DFT (r2SCAN) run on β-silicon carbide, indium dopant on a carbon site (In_C) (remark: this charge state isn't settled) finished: minimum In–Si interatomic distance in charge state +3 = 2.35 angstrom, In dopant offset from the lattice site at q = +3 = 0.13 angstrom, minimum In–Si interatomic distance in charge state +2 = 2.35 angstrom, In dopant offset from the lattice site at q = +2 = 0.00 angstrom, minimum In–Si interatomic distance in charge state +1 = 2.30 angstrom, In dopant offset from the lattice site at q = +1 = 0.05 angstrom